DFT results

Task: estimate the r²SCAN result for HoYN2 (space group No. 166).
Answer: formation energy per atom -2.00 eV per atom

Task: estimate the r²SCAN result for Mg3Pd2Ga (space group No. 123).
Answer: formation energy per atom -0.54 eV per atom

Q: What does r²SCAN give for V6AuSi (space group No. 200)?
A: The formation energy per atom is -0.28 eV per atom.

Task: estimate the r²SCAN+rVV10 result for LiAu2F8 (space group C2/m).
Answer: formation energy per atom -1.50 eV per atom

Task: estimate the r²SCAN result for Hf4PdC3 (space group R-3m).
Answer: formation energy per atom -0.95 eV per atom

Task: estimate the r²SCAN result for CaPdIn4 (space group No. 63).
Answer: formation energy per atom -0.53 eV per atom

In experiments on Cr5Al8 (γ2, R3m), the formation enthalpy is -197 kJ/mol.
Task: estimate the r²SCAN result for γ1-Cr5Al8 (space group No. 217).
Answer: formation energy per atom -0.16 eV per atom

Task: estimate the r²SCAN result for Ca4N2ClF (space group R-3m).
Answer: formation energy per atom -2.04 eV per atom

Task: estimate the r²SCAN result for La2Co2Ga2N (space group No. 12).
Answer: formation energy per atom -0.65 eV per atom

Q: What does r²SCAN give for NbCoRhGa (space group F-43m)?
A: The formation energy per atom is -0.49 eV per atom.

Task: estimate the r²SCAN result for ZrV6P4 (space group No. 187).
Answer: formation energy per atom -0.96 eV per atom

Q: What does r²SCAN give for Ra2AcRuO6 (space group No. 148)?
A: The formation energy per atom is -2.55 eV per atom.